First-principles data

Crystal, System, Functional, Remark, Result
Ru(0001) + 4.0 F nm⁻² (terrace), "etch step *RuO2 + *F → RuO2F(g) (the Ru is an adatom, and takes F from the terrace), surface unit cell of 1.01 nm²", r²SCAN+rVV10, not checked against measurements, "E(adsorbed product, lowest form found) − E(reactant state) -0.29 eV"
Mo(CH₃C(O)CC(CH₃)O)(acac) dissociation to Mo(acac) + CH₃C(O)CC(CH₃)O (all species adsorbed on Mo(110)), acac: acetylacetonate, r²SCAN+rVV10//rev-vdW-DF2, this method puts whole depositions too far uphill, reaction energy with each species adsorbed separately 0.46 eV